trigonal Hf₃Ta₂S₆Se₄ (P3m1), +1.2% biaxial strain parallel to (0001) / PBE+D3(BJ) / DOS within ~0.4 eV of E_F: 0.302 states/eV per atom / E(ε) − E(0): 3.023 meV atom⁻¹ / mean biaxial stress (tension positive): 1.980 GPa
W2Re2Se7Te (Pm) / SCAN / DOS within ~0.4 eV of E_F: 0.369 states/eV per atom
HfNb2N3 (P4/mmm), at 4.5 GPa / PBEsol / DOS within ~0.4 eV of E_F: 0.427 states/eV per atom
tetragonal TiNb (I4₁/amd) / PBEsol / DOS within ~0.4 eV of E_F: 1.612 states/eV per atom / configurational energy (Cmmm ordering taken as zero): -0.146 meV atom⁻¹